First-principles data

cesium silver fluoride Cs<sub>2</sub>AgF<sub>6</sub> in I4/mmm, No. 139 by r²SCAN => reaction energy for F<sub>2</sub> evolution 2.03 eV per molecule, mass loss as F<sub>2</sub> in the first decomposition step 7.8 %
radium silver fluoride RaAgF<sub>6</sub> in P-1, No. 2, species: F2 by r²SCAN => reaction energy for F<sub>2</sub> evolution 1.07 eV per molecule, mass loss as F<sub>2</sub> in the first decomposition step 4.2 %
palladium tin fluoride PdSnF<sub>6</sub> in R-3, No. 148 by r²SCAN => reaction energy for F<sub>2</sub> evolution 4.70 eV per molecule, mass loss as F<sub>2</sub> in the first decomposition step 11.2 %
PbZrF6 in Cmme by r2SCAN+rVV10 => reaction energy for F<sub>2</sub> evolution 8.04 eV per molecule, mass loss as F<sub>2</sub> in the first decomposition step 9.2 %